According to BEEF-vdW on rev-vdW-DF2 geometries, an ordered monolayer of C6H6O (R-OH → RO* + ½ H2, R = phenyl) on bare (110)-oriented tantalum surface (grafting density 4.35 molecules/nm², 2 per simulation cell) (remark: this kind of calculation missed its lab check; such changes were mostly too negative; a ring has leant over, and binds through its carbons) has a change in work function after coating (Δφ) of -1.80 eV. At the optB88-vdW on rev-vdW-DF2 geometries level, an ordered monolayer of the carboxylic acid C11H5F17O2 (R-COOH → RCOO* + ½ H2, R = 1H,1H,2H,2H-perfluorodecyl) on pristine (110) face of NiAl (grafting density 3.46 molecules/nm², 2 per simulation cell) (remark: this kind of calculation missed its lab check; such changes were mostly too negative; noisy by about 0.05 eV) shows a change in work function after coating (Δφ) of 0.11 eV. At the rev-vdW-DF2 level, an ordered monolayer of the alkyne C6H10 (Si-H* + R-C≡CH → Si-CH=CHR*, R = butyl) on (110)-oriented silicon passivated with one hydrogen atom on each topmost atom (grafting density 4.79 molecules/nm², 2 per simulation cell) (remark: this kind of calculation missed its lab check; such changes were mostly too negative) shows a Φ_coated − Φ_uncoated (step in E_vac at zero band bending) of -1.09 eV. At the rev-vdW-DF2 level, an ordered monolayer of the alkene C10H20 (Ge-H* + R-CH=CH2 → Ge-CH2CH2R*, R = octyl) on (111)-oriented germanium passivated with one hydrogen atom on each topmost atom (grafting density 3.61 molecules/nm², 1 per simulation cell) (remark: this kind of calculation missed its lab check; such changes were mostly too negative) shows a Φ_coated − Φ_uncoated (step in E_vac at zero band bending) of -0.71 eV.